First-principles data

1. amorphous indium gallium oxide with an atomic In:Ga ratio of 2:1, mean spectrum of 64 random O atoms, non-defective, convolved with a 1 eV broadening function, energies calibrated using the peak observed for ZnO: LAK with a full core hole on r²SCAN geometries (remark: not checked against measurements; a learned potential made the glass) peak cross-section of the O K-edge absorption (1st of 2 peaks) 0.93 Mb, peak cross-section of the O K-edge absorption (2nd of 2 peaks) 0.70 Mb